At the DFT-PBEsol level, Pd3In4 (space group C2/m, monoclinic) shows a N(E) within ~0.2 eV of EF of 0.381 states/eV per atom.